Calculated properties

hybrid DFT (HSE06) predicts that a Pt_Si center in low quartz (silicon dioxide) (ground-state configuration in each charge state) (remark: a doubtful state; the supercell may bias an open shell's anisotropy; depends on the cell's size; not checked against measurements) has a formation energy change ΔE_form at the VBM for defect charge -1 and a -1.5% hydrostatic change in cell volume of 116 meV, a formation energy change ΔE_form at the VBM for defect charge -1 and a +1.5% hydrostatic change in cell volume of -108 meV, a strain-induced shift in formation energy under -2% in-plane biaxial strain on (001), q = -1, E_F = E_VBM of 218 meV, a strain-induced shift in formation energy under +2% in-plane biaxial strain on (001), q = -1, E_F = E_VBM of -175 meV, a formation enthalpy change of the defect in charge state -1 with uniaxial loading along [100] to -1% strain, preferred orientation, Fermi energy at the valence-band edge of -7 meV and a formation enthalpy change of the defect in charge state -1 with uniaxial loading along [100] to +1% strain, preferred orientation, Fermi energy at the valence-band edge of -97 meV.

rev-vdW-DF2//r2SCAN+rVV10 gives H2S adsorbed on amorphous InGaZnO4 with 6.9 OH per nm² (coverage 0.86 per nm², intact) (remark: not checked against measurements; one small patch, and a learned potential made the glass; the surface is metastable, as it has a lower form; at best metastable, as a reacted form is lower in r2SCAN+rVV10) an E_ads (negative for stable adsorption) of -0.50 eV.